Simulation summary

r2SCAN+rVV10 run on rock salt-type GaN:Cr (16.7% of cations), fully relaxed, single Ga40Cr8N48 SQS (remark: not checked against measurements; an electronic state is unsure) finished: unit-cell parameter a = 4.204 angstrom
harmonic transition-state theory on rev-vdW-DF2 run on surface reaction Ir(CH2CHCHCH2)* + O* = Ir* + CH2CHCH(CH2)O* on the (100) facet of Ir (remark: this method missed its lab check on barriers; the saddle is only one stage's, and another may be higher; DFT didn't follow the whole path) finished: common logarithm of the rate constant of the forward reaction in s⁻¹ per site, at 200 °C and unit coverages = -6.4, common logarithm of the rate constant of the forward reaction in s⁻¹ per site, at 300 °C and unit coverages = -3.2, common logarithm of the rate constant of the forward reaction in s⁻¹ per site, at 400 °C and unit coverages = -0.9, log10 of the reverse rate coefficient in s⁻¹ per surface site at 300 °C, for unit coverages of the reacting species = 2.9
r2SCAN-D4/SMD//B3LYP-D4 with no outer waters run on formation of [Cr(CH3N5)2(OH)2(H2O)2]⁺ from [Cr(CH3N5)(OH)(H2O)4]²⁺ and CH2N5⁻ with release of H2O in aqueous solution, ligand, in any protonation state: 5-aminotetrazolate (remark: the same calculation in ωB97M-V/SMD missed its lab check; the method's mean absolute error on like measurements is 10.1 log units) finished: log K for binding at 25 °C = 10.9
rev-vdW-DF2//r2SCAN+rVV10 run on LiF surface with (100) orientation, ligand transfer F* + HI → I* + HF, which hands I to a top Li atom (originally bonded to 5 F), 1.18 nm^2 surface supercell (remark: r2SCAN+rVV10 missed its lab check on barriers; no saddle was found; the ligand ends on another atom) finished: E(TS) − E(adsorbed state) = 0.78 eV
r2SCAN + T-matrix and Boltzmann transport run on baddeleyite-type HfO2, substitutional nickel on the hafnium site, defect conc. 1E20/cm3, q = -2, 2 unpaired e⁻, excl. free-carrier scattering (remark: this method missed its lab check on dopants that give free carriers; the defect's scattering is probably a little low; leaves out scattering by the defect's spin or reorientation; the host's anharmonic force constants fit less well than usual) finished: average defect scattering rate of 1.5 THz phonons from the force-constant difference alone = 7.4 ns⁻¹, average defect scattering rate of 2 THz phonons from the force-constant difference alone = 71 ns⁻¹, average defect scattering rate of 3 THz phonons from the force-constant difference alone = 72 ns⁻¹, average defect scattering rate of 4 THz phonons from the force-constant difference alone = 62 ns⁻¹, average defect scattering rate of 6 THz phonons from the force-constant difference alone = 79 ns⁻¹, average defect scattering rate of 8 THz phonons from the force-constant difference alone = 79 ns⁻¹
CCSD(T)//ωB97X-D3(BJ) run on dissociation of gas-phase CHF2CF2CHF2 on electron capture into neutral F and a loose fragment complex of overall formula CHF2CF2CHF⁻, parent molecule: 1,1,2,2,3,3-hexafluoropropane (remark: not checked against measurements) finished: E_th (thermochemical, 0 K) = 2.41 eV
RPBE//r2SCAN+rVV10 run on GaF3(01-12) with one added GaF3 unit, reaction Ga(PMe3)* + 3 F* → GaF3(PMe3)(g) at the added Ga atom (originally bonded to 6 F), 2.01 nm^2 surface supercell (remark: not checked against measurements; a state may be metastable) finished: E_des of the etch product = 1.13 eV
harmonic transition-state theory on rev-vdW-DF2 run on reaction Al(N(CH3)2)2(dmap)* → Al(N(CH3)2)(dmap)* + N(CH3)2* on Al-terminated Ni2Al3(10-11), dmap: 1-dimethylamino-2-propoxide (remark: this method missed its lab check on barriers; the barrier may be far too high, as the path may not begin at the reactant's lowest pose) finished: log10 of the rate constant of the forward reaction in s⁻¹ at 200 °C = 1.4, log10 of the rate constant of the forward reaction in s⁻¹ at 300 °C = 3.3, log10 of the rate constant of the forward reaction in s⁻¹ at 400 °C = 4.7, log10 of the reverse rate coefficient in s⁻¹ per surface site at 300 °C, for unit coverages of the reacting species = -0.7, log10 γ at 300 °C, γ = reaction probability per gas-surface collision = 0.0